First-principles data

crystal, symmetry, method, calculated Eg [eV]
ScPt₆Cu, No. 123, DFT (r2SCAN), 0.0